Simulation summary

DFT-r2SCAN run on Cu2PSe3 in Imm2 finished: worst-axis resistivity scaling figure of merit ρ0 × λ = 140 ×10⁻¹⁶ Ω m²
DFT-r2SCAN run on Sc₆AsP₃ in P2₁/m, monoclinic finished: worst-axis resistivity scaling figure of merit ρ0 × λ = 63.4 ×10⁻¹⁶ Ω m²
DFT-r2SCAN run on Ca₂Au₂In in Immm, orthorhombic finished: worst-axis resistivity scaling figure of merit ρ0 × λ = 20.7 ×10⁻¹⁶ Ω m²
DFT-r2SCAN run on HfCoIr in Imma finished: worst-axis resistivity scaling figure of merit ρ0 × λ = 27.0 ×10⁻¹⁶ Ω m², current spin polarisation P = 13 %
DFT-r2SCAN run on Ni₂PdCu₃ in R-3m, rhombohedral finished: worst-axis resistivity scaling figure of merit ρ0 × λ = 10.5 ×10⁻¹⁶ Ω m², current spin polarisation P = 42 %
r2SCAN+rVV10 run on La₂YHfAs₄ in P2/m, monoclinic finished: worst-axis resistivity scaling figure of merit ρ0 × λ = 28.1 ×10⁻¹⁶ Ω m²
DFT-r2SCAN run on Sr₃Al₂Si₄ in C2/m, monoclinic finished: worst-axis resistivity scaling figure of merit ρ0 × λ = 45.9 ×10⁻¹⁶ Ω m²
DFT-r2SCAN run on ScMgHfFe in P4mm, tetragonal finished: worst-axis resistivity scaling figure of merit ρ0 × λ = 27.8 ×10⁻¹⁶ Ω m², current spin polarisation P = 79 %
DFT-r2SCAN run on Y₃Co₂Si₇ in Cmmm, orthorhombic finished: worst-axis resistivity scaling figure of merit ρ0 × λ = 37.8 ×10⁻¹⁶ Ω m²
DFT-r2SCAN run on Ca2Rh3IrAs4 in P-4m2 finished: worst-axis resistivity scaling figure of merit ρ0 × λ = 120 ×10⁻¹⁶ Ω m²
DFT-r2SCAN run on La2Pt2Cu in C2/m finished: worst-axis resistivity scaling figure of merit ρ0 × λ = 30.6 ×10⁻¹⁶ Ω m²
r2SCAN+rVV10 run on CrRhSe₄ in C2/m, monoclinic finished: worst-axis resistivity scaling figure of merit ρ0 × λ = 43.9 ×10⁻¹⁶ Ω m²
r2SCAN+U run on FeTiIrO₆ in P-31c, trigonal finished: worst-axis resistivity scaling figure of merit ρ0 × λ = 69.1 ×10⁻¹⁶ Ω m², current spin polarisation P = 100 %
DFT-r2SCAN run on Y₃O in R-3c, rhombohedral finished: worst-axis resistivity scaling figure of merit ρ0 × λ = 41.0 ×10⁻¹⁶ Ω m²
DFT-r2SCAN run on Ca₂Rh₂Ge in Fdd2, orthorhombic finished: worst-axis resistivity scaling figure of merit ρ0 × λ = 42.1 ×10⁻¹⁶ Ω m²
DFT-r2SCAN run on YNi₆Ga₆ in Immm, orthorhombic finished: worst-axis resistivity scaling figure of merit ρ0 × λ = 22.8 ×10⁻¹⁶ Ω m², current spin polarisation P = 6 %
DFT-r2SCAN run on Co₃Pt in Pmm2, orthorhombic finished: worst-axis resistivity scaling figure of merit ρ0 × λ = 13.3 ×10⁻¹⁶ Ω m², current spin polarisation P = 58 %
DFT-r2SCAN run on Ba₂Au₂SnP in P-6m2, hexagonal finished: worst-axis resistivity scaling figure of merit ρ0 × λ = 365 ×10⁻¹⁶ Ω m²
DFT-r2SCAN run on LaNi₄Al in P-6m2, hexagonal finished: worst-axis resistivity scaling figure of merit ρ0 × λ = 22.1 ×10⁻¹⁶ Ω m²
DFT-r2SCAN run on RhPt₁₂In₃ in P4/mmm, tetragonal finished: worst-axis resistivity scaling figure of merit ρ0 × λ = 19.5 ×10⁻¹⁶ Ω m², current spin polarisation P = -4 %
DFT-r2SCAN run on ScHfAl in P6₃/mmc, hexagonal finished: worst-axis resistivity scaling figure of merit ρ0 × λ = 22.6 ×10⁻¹⁶ Ω m²
DFT-r2SCAN run on Zr₂Ir₃Pt₃ in Pmmm, orthorhombic finished: worst-axis resistivity scaling figure of merit ρ0 × λ = 15.0 ×10⁻¹⁶ Ω m²
DFT-r2SCAN run on TlCrSeO₆ in P312, trigonal finished: worst-axis resistivity scaling figure of merit ρ0 × λ = 946 ×10⁻¹⁶ Ω m²
DFT-r2SCAN run on Ti₅Ga₂Sb in I4/mcm, tetragonal finished: worst-axis resistivity scaling figure of merit ρ0 × λ = 24.4 ×10⁻¹⁶ Ω m², current spin polarisation P = 11 %
DFT-r2SCAN run on Sc₆AgAl₅ in Cmmm, orthorhombic finished: worst-axis resistivity scaling figure of merit ρ0 × λ = 23.2 ×10⁻¹⁶ Ω m²
DFT-r2SCAN run on AcFePH in P4/nmm finished: worst-axis resistivity scaling figure of merit ρ0 × λ = 174 ×10⁻¹⁶ Ω m², current spin polarisation P = -18 %
DFT-r2SCAN run on ThSc₂ in R-3m, rhombohedral finished: worst-axis resistivity scaling figure of merit ρ0 × λ = 14.8 ×10⁻¹⁶ Ω m²
DFT-r2SCAN run on La3Rh6Ge5 in Pmmn finished: worst-axis resistivity scaling figure of merit ρ0 × λ = 39.6 ×10⁻¹⁶ Ω m²
DFT-r2SCAN run on ScMgAg₃ in Cmcm, orthorhombic finished: worst-axis resistivity scaling figure of merit ρ0 × λ = 27.1 ×10⁻¹⁶ Ω m²
DFT-r2SCAN run on FrCo₅Se₈ in C2/m, monoclinic finished: worst-axis resistivity scaling figure of merit ρ0 × λ = 721 ×10⁻¹⁶ Ω m²
DFT-r2SCAN run on Sc4HfRu5 in P4/mmm finished: worst-axis resistivity scaling figure of merit ρ0 × λ = 9.44 ×10⁻¹⁶ Ω m²
r2SCAN+rVV10 run on NiSnTe₄ in P2/m, monoclinic finished: worst-axis resistivity scaling figure of merit ρ0 × λ = 39.2 ×10⁻¹⁶ Ω m²